Calculated properties

Crystal  Space group  Theory  Remark  Formation energy [eV/atom]
Ag4Si  Im-3m  HSE06  -  0.17
YScCu2O2Te2  P4mm  SevenNet-0+D3(BJ) (machine-learned potential)  -  -1.81
WTiC2  Amm2  LDA  doubtful: it includes the strain energy of another functional's geometry  -0.24
Zr4PdLi  P4/mmm  PET-OMat-S (machine-learned potential)  -  -0.18
Cs2NaTa3O9  P-3m1  optB86b-vdW  doubtful: it includes the strain energy of another functional's geometry  -2.70
CuHg2InS4  Cm  PBEsol  -  -0.33
La3YP4  Pm-3m  r²SCAN  -  -1.81
LiRuGa2  Fm-3m  PET-OMat-S (machine-learned potential)  -  -0.34